- AgF<sub>3</sub> (space group P6<sub>1</sub>22, #178): r²SCAN n(Ag 4d) per atom summed over filled states 8.9, Ag 4d-band center vs. VBM (occupied states) -3.50 eV, n(F 2p) per atom summed over filled states 5.5, F 2p-band center vs. VBM (occupied states) -2.83 eV
- Y<sub>3</sub>Mg<sub>3</sub>Pd<sub>2</sub>Pt (space group P-62m, #189): r²SCAN n(Y 4d) per atom summed over filled states 2.1, Y 4d-band center vs. E<sub>F</sub> (occupied states) -2.16 eV, n(Pd 4d) per atom summed over filled states 9.4, Pd 4d-band center vs. E<sub>F</sub> (occupied states) -3.46 eV, n(Pt 5d) per atom summed over filled states 9.3, Pt 5d-band center vs. E<sub>F</sub> (occupied states) -3.56 eV
- Sc<sub>3</sub>Cu<sub>4</sub>Ga<sub>7</sub> (space group C2/m, #12): r²SCAN n(Sc 3d) per atom summed over filled states 1.9, Sc 3d-band center vs. E<sub>F</sub> (occupied states) -2.07 eV, n(Cu 3d) per atom summed over filled states 9.7, Cu 3d-band center vs. E<sub>F</sub> (occupied states) -3.58 eV, n(Ga 4s) per atom summed over filled states 1.1, Ga 4s-band center vs. E<sub>F</sub> (occupied states) -6.98 eV
- RhIrTaO<sub>6</sub> (space group P4<sub>2</sub>nm, #102): r²SCAN n(Rh 4d) per atom summed over filled states 7.2, Rh 4d-band center vs. E<sub>F</sub> (occupied states) -2.92 eV, n(Ir 5d) per atom summed over filled states 6.7, Ir 5d-band center vs. E<sub>F</sub> (occupied states) -3.53 eV, n(Ta 5d) per atom summed over filled states 2.3, Ta 5d-band center vs. E<sub>F</sub> (occupied states) -5.64 eV
- Os<sub>2</sub>Al<sub>3</sub> (space group I4/mmm, #139): r²SCAN n(Os 5d) per atom summed over filled states 7.4, Os 5d-band center vs. E<sub>F</sub> (occupied states) -2.45 eV, n(Al 3p) per atom summed over filled states 2.1, Al 3p-band center vs. E<sub>F</sub> (occupied states) -4.27 eV
- Ra<sub>2</sub>SrS<sub>3</sub> (space group P-3m1, #164): r²SCAN+rVV10 n(S 3p) per atom summed over filled states 5.5, S 3p-band center vs. VBM (occupied states) -0.77 eV
- ThPa<sub>2</sub>Fe (space group Cmcm, #63): r²SCAN n(Th 6d) per atom summed over filled states 2.7, Th 6d-band center vs. E<sub>F</sub> (occupied states) -1.92 eV, n(Th 5f) per atom summed over filled states 0.5, Th 5f-band center vs. E<sub>F</sub> (occupied states) -1.14 eV, n(Pa 6d) per atom summed over filled states 3.1, Pa 6d-band center vs. E<sub>F</sub> (occupied states) -2.12 eV
- Tl<sub>4</sub>OTe (space group P2<sub>1</sub>/m, #11): r²SCAN+rVV10 n(Tl 6s) per atom summed over filled states 1.7, Tl 6s-band center vs. E<sub>F</sub> (occupied states) -5.01 eV, n(Tl 6p) per atom summed over filled states 1.1, Tl 6p-band center vs. E<sub>F</sub> (occupied states) -3.42 eV, n(O 2p) per atom summed over filled states 4.9, O 2p-band center vs. E<sub>F</sub> (occupied states) -3.07 eV
- CsRb2K3F6 (space group C2/m): r²SCAN n(Cs 5p) per atom summed over filled states 5.9, Cs 5p-band center vs. VBM (occupied states) -5.16 eV, n(Rb 4p) per atom summed over filled states 6.0, Rb 4p-band center vs. VBM (occupied states) -7.59 eV, n(K 3p) per atom summed over filled states 6.0, K 3p-band center vs. VBM (occupied states) -9.94 eV
- C6H6ClN5 (space group P21): r²SCAN+rVV10 n(C 2p) per atom summed over filled states 2.7, C 2p-band center vs. VBM (occupied states) -5.00 eV, n(H 1s) per atom summed over filled states 0.6, H 1s-band center vs. VBM (occupied states) -6.18 eV, n(N 2p) per atom summed over filled states 3.3, N 2p-band center vs. VBM (occupied states) -4.62 eV
- Pd2AsSe3 (space group C2/m): r²SCAN n(Pd 4d) per atom summed over filled states 8.9, Pd 4d-band center vs. E<sub>F</sub> (occupied states) -3.52 eV, n(As 4s) per atom summed over filled states 1.8, As 4s-band center vs. E<sub>F</sub> (occupied states) -10.51 eV, n(As 4p) per atom summed over filled states 3.2, As 4p-band center vs. E<sub>F</sub> (occupied states) -3.33 eV
- SrScGa<sub>2</sub>Al<sub>2</sub> (space group P-3m1, #164): r²SCAN n(Sc 3d) per atom summed over filled states 1.9, Sc 3d-band center vs. E<sub>F</sub> (occupied states) -2.11 eV, n(Ga 4s) per atom summed over filled states 1.1, Ga 4s-band center vs. E<sub>F</sub> (occupied states) -7.17 eV, n(Ga 4p) per atom summed over filled states 2.6, Ga 4p-band center vs. E<sub>F</sub> (occupied states) -2.90 eV